Formula; Symmetry; System; Method; Remark; CBM depth below vacuum [eV]
IrSbTe(001); P213; 6.4 Å film; TASK; -; 4.1
Tl2ReBr6; C2/m; sheet, 1 layer; vdW-DF2; not the ground state; 5.2
In4AlAs3Sb2(010); Cm; 6.5 Å film; r2SCAN; -; 4.4
Ga5PAs3Sb(11-20); R3m; 4.0 Å film; GAM; -; 3.5
In3Ga2PAs4; Cm; (010) surface, 8.3 Å film; LDA; -; 4.1
Be2SnGeP4; I-4; (100) surface, 13.2 Å film; r2SCAN; doubtful: the cells may differ in a second way, such as a distortion that only some of them made, so their differences needn't come from the stated change; 5.0
MnHgTe2(11-20); R-3m; 3.8 Å film; HSEsol; doubtful: this k-mesh is coarse for a metal; 4.1
Cd3ZnS2Se2; Amm2; (010) surface, 15.8 Å film; HSE06; -; 3.6